Simulation summary

Calculations on a Pt atom (bonded to 1 C at 1.98 Å, 6 Pt at 2.70 to 3.08 Å and 1 Hf at 3.06 Å; bonded to the added C; 0.3 Å outside the electrode's outer plane) at C on O's site (1.3 Å outside the electrode's outer plane) in a stack of monoclinic HfO2(010) film contacted on both sides by Pt(111) with r²SCAN ΔSCF (remark: atoms' shifts narrowly missed their lab check; one small model of the interface; atoms move off their sites) yield a core-level Pt 4f binding-energy shift (relative to the mean line inside the electrode without the defect) of 0.64 eV.